Computed values

Compound  Symmetry  Case  Theory  Remark  Overall reaction energy per removed atom [eV]
(110) MgF2 surface  -  reaction Mg* + 2 F* + 2 Hdmae(g) → Mg vacancy + Mg(dmae)2(g) + 2 HF(g) (dmae = 2-dimethylaminoethoxide) at a top Mg atom (originally bonded to 5 F), surface area of 1.58 nm² per cell  rev-vdW-DF2//r²SCAN+rVV10  r2SCAN+rVV10 missed its lab check on which materials etch  5.40
fluorinated (-111) facet of m-HfO2 carrying 18.3 F per square nanometre  -  reaction Hf* + 4 F* + H2O(g) → Hf vacancy + HfF3(OH)(g) + HF(g) at a top Hf atom (originally bonded to 6 F; already out on the surface, 6.3 Å from its lattice site), on a reconstructed surface, cell area 1.31 nm²  r²SCAN+rVV10  this method missed its lab check on which materials etch; the surface has many rebuilt forms, and lower ones may exist; the surface is metastable, as it has a lower form  3.09
AgCl(100)  -  reaction Ag* + Cl* + PMe3(g) → Ag vacancy + AgCl(PMe3)(g) at a top Ag atom (originally bonded to 4 Cl), 1.81 nm² cell  ωB97M-V//r²SCAN+rVV10  not checked against measurements; the whole slab distorted, so it may not be the real surface  1.34
InF3 (bulk)  R-3c  etch reaction InF3(s) + 2 CF3COOH(g) → InF(CF3COO)2(g) + 2 HF(g)  RPBE//r²SCAN+rVV10  only r2SCAN+rVV10 has a lab check's verdict  1.38
LaCl3(10-10)  -  reaction La* + 3 Cl* + 3 iPrOH(g) → La vacancy + La(OiPr)3(g) + 3 HCl(g) at a top La atom (originally bonded to 8 Cl), 1.96 nm² cell  rev-vdW-DF2//r²SCAN+rVV10  r2SCAN+rVV10 missed its lab check on which materials etch  5.99
β-ZrF4(100) plus one ZrF4 formula unit  -  reaction Zr* + 4 F* + 3 SiI4(g) → ZrFI3(g) + 3 SiFI3(g) at the added Zr atom (originally bonded to 6 F), surface area of 1.54 nm² per cell  r²SCAN+rVV10  this method missed its lab check on which materials etch  1.20
sixfold-coordinated site on ScF3(100)  -  reaction Sc* + 3 F* + 2 H(Me2amd)(g) → Sc vacancy + ScF(Me2amd)2(g) + 2 HF(g) (Me2amd = N,N'-dimethylacetamidinate) at a top Sc atom (originally bonded to 6 F), surface area of 1.62 nm² per cell  rev-vdW-DF2//r²SCAN+rVV10  r2SCAN+rVV10 missed its lab check on which materials etch; includes a rearrangement of the surface; the vacancy's form may be peculiar to r2SCAN+rVV10  4.83
NiCl2(10-14) with one added NiCl2 unit  -  reaction Ni* + 2 Cl* + 2 THF(g) → NiCl2(THF)2(g) at the added Ni atom (originally bonded to 4 Cl), 1.44 nm² cell  rev-vdW-DF2//r²SCAN+rVV10  not checked against measurements  -0.32
amorphous HfOF2  -  reaction Hf* + 4 F* + 4 HBr(g) → Hf vacancy + HfBr4(g) + 4 HF(g) at a top Hf atom (originally bonded to 6 F), 1.39 nm² cell  rev-vdW-DF2//r²SCAN+rVV10  r2SCAN+rVV10 missed its lab check on which materials etch; one site of one small amorphous model  3.13
(10-14) MnCl2 surface  -  reaction Mn* + 2 Cl* + PEt3(g) → Mn vacancy + MnCl2(PEt3)(g) at a top Mn atom (originally bonded to 5 Cl), surface area of 1.58 nm² per cell  ωB97M-V//r²SCAN+rVV10  not checked against measurements  1.84
GaF3(01-12), fivefold site  -  reaction Ga* + 3 F* + 3 Hdmae(g) → Ga vacancy + Ga(dmae)3(g) + 3 HF(g) (dmae = 2-dimethylaminoethoxide) at a top Ga atom (originally bonded to 5 F), surface area of 2.01 nm² per cell  ωB97M-V//r²SCAN+rVV10  r2SCAN+rVV10 missed its lab check on which materials etch  3.74
F-terminated β-Ga2O3(010) (11.6 F/nm²)  -  reaction Ga* + 3 F* + CF3COOH(g) → Ga vacancy + GaF2(CF3COO)(g) + HF(g) at a top Ga atom (originally bonded to 3 F and 2 O), surface area of 1.37 nm² per cell  HSE06-D3(BJ)//r²SCAN+rVV10  r2SCAN+rVV10 missed its lab check on which materials etch; the surface is metastable, as it has a lower form  4.04
(111) SrF2 surface  -  reaction Sr* + 2 F* + HI(g) → Sr vacancy + SrFI(g) + HF(g) at a top Sr atom (originally bonded to 7 F), surface area of 1.29 nm² per cell  RPBE//r²SCAN+rVV10  r2SCAN+rVV10 missed its lab check on which materials etch  4.67
ZnF2(110)  -  reaction Zn* + 2 F* + 2 Hdmae(g) → Zn vacancy + Zn(dmae)2(g) + 2 HF(g) (dmae = 2-dimethylaminoethoxide) at a top Zn atom (originally bonded to 5 F), 1.65 nm² cell  RPBE//r²SCAN+rVV10  r2SCAN+rVV10 missed its lab check on which materials etch  2.15
delta-ZnCl2 (100)  -  reaction Zn* + 2 Cl* + 2 pyridine(g) → Zn vacancy + ZnCl2(py)2(g) (py = pyridine) at a top Zn atom (originally bonded to 4 Cl), surface area of 1.82 nm² per cell  RPBE//r²SCAN+rVV10  not checked against measurements  -0.02
β-PbF2 (111) surface  -  reaction Pb* + 2 F* + HI(g) → Pb vacancy + PbFI(g) + HF(g) at a top Pb atom (originally bonded to 7 F), surface area of 1.35 nm² per cell  ωB97M-V//r²SCAN+rVV10  r2SCAN+rVV10 missed its lab check on which materials etch; may include a rearrangement of the surface; the vacancy's form may be peculiar to r2SCAN+rVV10  2.27
CuCl2 (bulk)  C2/m  etch reaction CuCl2(s) + 2 Htfac(g) → Cu(tfac)2(g) + 2 HCl(g) (tfac = trifluoroacetylacetonate)  HSE06-D3(BJ)//r²SCAN+rVV10  only r2SCAN+rVV10 has a lab check's verdict  1.67
fluorinated rutile SnO2(110) (9.3 F/nm²)  -  reaction Sn* + 4 F* + 2 C2H6(g) → Sn vacancy + SnF2(C2H5)2(g) + 2 HF(g) at a top Sn atom (originally bonded to 5 O and 1 F), surface area of 1.29 nm² per cell  RPBE//r²SCAN+rVV10  r2SCAN+rVV10 missed its lab check on which materials etch; sensitive to the slab's thickness  3.76
CaF2(111)  -  reaction Ca* + 2 F* + 2 SiH4(g) → Ca vacancy + CaH2(g) + 2 SiH3F(g) at a top Ca atom (originally bonded to 7 F), 1.52 nm² cell  HSE06-D3(BJ)//r²SCAN+rVV10  r2SCAN+rVV10 missed its lab check on which materials etch  8.77
CrF3(01-12) at its fivefold site  -  reaction Cr* + 3 F* + Al(CH3)3(g) → Cr vacancy + CrF2(CH3)(g) + AlF(CH3)2(g) at a top Cr atom (originally bonded to 5 F), 1.27 nm² cell  r²SCAN+rVV10  this method missed its lab check on which materials etch; includes a rearrangement of the surface  5.52
YF3 (bulk)  Pnma  etch reaction YF3(s) + HBr(g) → YF2Br(g) + HF(g)  RPBE//r²SCAN+rVV10  only r2SCAN+rVV10 has a lab check's verdict  2.62
CuCl(110)  -  reaction Cu* + Cl* + Hhfac(g) → Cu vacancy + Cu(hfac)(g) + HCl(g) at a top Cu atom (originally bonded to 3 Cl), 1.60 nm² cell  HSE06-D3(BJ)//r²SCAN+rVV10  r2SCAN+rVV10 missed its lab check on which materials etch; the whole slab distorted, so it may not be the real surface  3.03
FeF3(01-12), fivefold site  -  reaction Fe* + 3 F* + 3 CH4(g) → Fe vacancy + Fe(CH3)3(g) + 3 HF(g) at a top Fe atom (originally bonded to 5 F), surface area of 1.33 nm² per cell  ωB97M-V//r²SCAN+rVV10  r2SCAN+rVV10 missed its lab check on which materials etch  9.36
SnF4 (bulk)  I4/mmm  etch reaction SnF4(s) + 2 NH3(g) → SnF4(NH3)2(g)  rev-vdW-DF2//r²SCAN+rVV10  only r2SCAN+rVV10 has a lab check's verdict  -0.77